- TaSe2, sheet, two layers, parallel, Se over Ta: HSE06+D3(BJ) electron work function 4.7 eV
- Ba2SrMgS4 (P2/m): r²SCAN direction-averaged hole mass m_h (harmonic mean) 0.582 m0
- monoclinic strontium nickel platinum germanide SrNiPtGe (P2/m, #10), superlattice period 1 + 1: r²SCAN D_calc 8.254 g cm⁻³, mean NN distance 2.616 Å, cell length a 5.836 Å, b-axis lattice constant 4.210 Å, lattice parameter c 7.329 Å, ∠(a, c) of the conventional cell 112.3 degrees
- Ti2Cu5Ni5 (Pmmm), 1 + 1 superlattice: HSE mean atomic volume 12 A^3/atom
- nickel telluride NiTe, two-dimensional structure, bilayer, parallel stacking, Te above subsurface Te: LDA DOS within ~0.2 eV of E_F 0.798 states/eV per atom
- orthorhombic IrSiP (Pmn21, #31): GGA-PBEsol mean atomic volume 15 A^3/atom
- CdAt2 (I-42d): r²SCAN heat of formation -0.8 eV/atom
- tetragonal zirconium titanium germanide ZrTiGe (P4/nmm, #129): PET-OMAD-S (machine-learned potential) bulk modulus B_0 118 GPa
- tetragonal chromium boride Cr2B (I4/mcm, #140): HSE12 DOS within ~0.4 eV of E_F 0.351 states/eV per atom
- T-TaYO4: mBEEF direction-averaged hole mass m_h (harmonic mean) 2.183 m0, median energy of optical transitions 9.252 eV
- Hf4MnFe3 (P4/mmm): r²SCAN DOS within ~0.4 eV of E_F 1.009 states/eV per atom, spin polarization near the Fermi level -42.33 %, maximum atom-resolved spin moment 2.802 μB
- tetragonal lanthanum scandium aluminum oxide LaScAl2O6 (P4/mmm, #123), superlattice period 1 + 1: MACE-MPA-0 (machine-learned potential) bulk modulus B_0 199 GPa